AlTaO4 [P-4m2], pressurized to 1.5 GPa | PBEsol | change in volume: -0.741 %
BaCo2As2 [I4/mmm], +3% (001) biaxial strain | PBEsol | net magnetic moment: 0.18 μB per atom
CsI [Fm-3m] | HSE06@PBE | computed band gap: 4.93 eV [experiment: CsI (Pm-3m): band gap = 6.2 eV]
Pt3Hg [Pm-3m], +0.8% (111) biaxial strain | WC | density of states within about 0.2 eV of the Fermi level: 1.011 states/eV per atom | mean Fermi velocity: 3.783 10⁵ m/s
TiNbRu4Al2 [P4/mmm] | PET-OMat-S (machine-learned potential) | formation energy: -0.70 eV per atom
CoAl5 [P2/m], +1% (001) biaxial strain | PBE | density of states within about 0.2 eV of the Fermi level: 0.390 states/eV per atom | energy relative to the unstrained cell: 1.165 meV/atom | mean in-plane stress, positive in tension: 1.454 GPa
Sc2TaBiN4 [P-6m2] | LDA | computed band gap: 0.00 eV
Ti2SiGe [C2/m], +2% (001) biaxial strain | PBEsol | density of states within about 0.2 eV of the Fermi level: 0.614 states/eV per atom | energy relative to the unstrained cell: 7.940 meV/atom | mean in-plane stress, positive in tension: 4.655 GPa
PbF4 [I4/mmm] | HSEsol | computed band gap: 3.83 eV
AuAlSn2 [P-3m1], fixed AuInSn2 cell | PBE | computed band gap: 0.00 eV
TiBiRu2O6 [R3] | PBEsol | computed band gap: 0.00 eV
Ba3ZrTi2S9 [P4mm] | PBEsol | computed band gap: 0.00 eV